[HSE06+D3(BJ)] Pt5Se6Te4 in P-3m1, niobium substituting for platinum (next to 3 Se and 3 Te), 1 in every 20 substituted (remark: doubtful: it includes the strain energy of another functional's geometry): energy of substitution = 0.60 eV